1. gallium(III) oxide (Ga₂O₃) (space group R3̄c, no. 167), corundum-type structure, in shear on (0001) along [2-1-10], other stresses relaxed: r²SCAN smallest gallium–oxygen separation at maximum stress between atoms that were neighbours at zero strain 1.87 Å, length of the longest original Ga–O bond at the stress maximum 2.36 Å